RPBE gives O diffusion along the Σ5 (310)[001] symmetric tilt grain boundary in fcc Au (remark: the same calculation in r2SCAN missed its lab check) a segregation energy relative to the most stable site in bulk Au (negative = favourable) of -0.51 eV.